Relaxed structures from a DFT study of H at the Σ5 (310)[001] symmetric tilt grain boundary in bcc W

They can include metastable forms and reference structures, such as a clean host or a free molecule. Learned potentials proposed many of the starting structures, and made any amorphous part.

A bicrystal and its third vector (HW130), relaxed in r2SCAN:
131
Lattice="7.9225 5.0106 0.0051 -7.9225 5.0106 -0.004 0.0153 0.003 26.6957" pbc="T T T"
W -6.339 4.468 -0.005
W 3.168 4.47 0
W 6.338 4.469 0.005
W 0.375 1.503 1.224
W -4.379 6.513 1.226
W -1.21 6.512 1.23
W 1.96 6.513 1.23
W 5.129 6.513 1.229
W -4.453 3.508 2.145
W -1.283 3.507 2.145
W 1.885 3.508 2.149
W 0.3 8.518 2.149
W 5.054 3.508 2.153
W -6.029 5.495 3.161
W -2.86 5.495 3.166
W 0.309 5.495 3.166
W 3.478 5.495 3.166
W 6.647 5.495 3.165
W -2.858 2.506 4.173
W 0.311 2.506 4.173
W 3.48 2.506 4.178
W -1.274 7.517 4.178
W 1.895 7.517 4.179
W -4.447 4.505 5.161
W -1.279 4.505 5.161
W 1.891 4.505 5.166
W 5.06 4.505 5.17
W 0.307 9.516 5.166
W -1.275 1.496 6.159
W 1.895 1.495 6.163
W -2.858 6.507 6.164
W 0.311 6.507 6.164
W 3.479 6.506 6.164
W -2.859 3.503 7.172
W 0.309 3.504 7.171
W 3.479 3.504 7.177
W -1.273 8.515 7.177
W 1.895 8.514 7.179
W 0.307 0.492 8.176
W -4.447 5.505 8.174
W -1.279 5.505 8.176
W 1.891 5.505 8.177
W 5.06 5.504 8.176
W -1.275 2.492 9.157
W 1.892 2.494 9.156
W -2.856 7.505 9.161
W 0.31 7.502 9.164
W 3.48 7.502 9.163
W -6.031 4.51 10.177
W -2.857 4.51 10.17
W 0.31 4.515 10.173
W 3.479 4.515 10.174
W 6.646 4.513 10.184
W 0.298 1.49 11.181
W -4.455 6.495 11.156
W -1.285 6.502 11.197
W 1.889 6.502 11.197
W 5.057 6.501 11.196
W -4.372 3.489 12.105
W -1.209 3.499 12.109
W 1.948 3.508 12.099
W 5.128 3.504 12.125
W 0.369 8.5 12.115
H -4.761 6.664 13.098
W -6.347 5.545 13.35
W 3.183 5.534 13.348
W 6.356 5.546 13.349
W 0.005 5.542 13.352
W -3.145 5.554 13.354
W -5.102 3.501 14.579
W -1.923 3.492 14.581
W 1.245 3.503 14.578
W 4.425 3.512 14.609
W -0.347 8.511 14.585
W -0.271 1.496 15.494
W -5.027 6.51 15.522
W -1.858 6.505 15.507
W 1.309 6.507 15.497
W 4.476 6.509 15.5
W -6.62 4.517 16.515
W -3.449 4.518 16.511
W -0.279 4.519 16.513
W 2.887 4.522 16.523
W 6.058 4.522 16.526
W -1.867 2.498 17.528
W 1.302 2.5 17.532
W -3.449 7.51 17.539
W -0.281 7.508 17.533
W 2.885 7.509 17.532
W -0.277 0.501 18.515
W -5.031 5.511 18.516
W -1.863 5.51 18.52
W 1.306 5.51 18.519
W 4.475 5.512 18.52
W -3.451 3.51 19.512
W -0.282 3.51 19.514
W 2.887 3.51 19.52
W -1.866 8.521 19.52
W 1.303 8.52 19.519
W -1.866 1.502 20.528
W 1.303 1.502 20.532
W -3.451 6.512 20.533
W -0.282 6.512 20.532
W 2.887 6.513 20.532
W -5.031 4.511 21.524
W -1.862 4.511 21.525
W 1.306 4.511 21.525
W 4.476 4.511 21.53
W -0.278 9.522 21.53
W -3.451 2.513 22.512
W -0.282 2.512 22.513
W 2.887 2.513 22.518
W -1.867 7.523 22.518
W 1.302 7.523 22.518
W -6.618 5.501 23.526
W -3.449 5.501 23.531
W -0.28 5.501 23.53
W 2.889 5.501 23.53
W 6.058 5.501 23.53
W -5.025 3.514 24.54
W -1.856 3.514 24.542
W 1.313 3.514 24.547
W -0.272 8.524 24.546
W 4.482 3.514 24.551
W -0.346 1.508 25.46
W -5.099 6.519 25.462
W -1.931 6.52 25.466
W 1.238 6.52 25.466
W 4.407 6.519 25.466
W -3.155 4.472 26.691
W 0.013 4.473 26.69
